Sr3Ag4Si4 (space group #71)
functional: r2SCAN
interband contribution to ε2 at 3 eV: 8.7
interband contribution to ε2 at 5 eV: 6.8